DFT-HSE06 predicts that the (100) surface of Nb2Cu (I4/mcm) (12.5 Å film) has a density of states within about 0.2 eV of the Fermi level of 0.744 states/eV per atom.
r2SCAN+SOC predicts that the (0001) surface of Pt3Te8 (R-3) (10.8 Å film) has a density of states within about 0.2 eV of the Fermi level of 0.410 states/eV per atom.
DFT-PBEsol gives a (0001)-oriented film of EuHg3 (approx. thickness 8 Å, Cd instead of the outermost Eu) (remark: doubtful) a density of states within about 0.2 eV of the Fermi level of 0.617 states/eV per atom.
mBEEF gives a (100)-oriented GaLa3Zn2 surface (#65) (film thickness 5.2 Å) a density of states within about 0.2 eV of the Fermi level of 0.962 states/eV per atom.